{"formula": "HfNbO4", "sg": "I41md", "case": "interstitial Cu", "xc": "DFT (r2SCAN)", "relaxation volume Ω_rel of an interstitial copper atom [Å^3]": 8.2, "change in total magnetic moment of the cell on adding one Cu atom [μB]": 0.55}
{"formula": "orthorhombic CoB", "sg": "Pnma, no. 62", "case": "point defect Cuᵢ", "xc": "DFT (r2SCAN)", "remark": "with one B atom pushed out of its site", "relaxation volume Ω_rel of an interstitial copper atom [Å^3]": 15.7}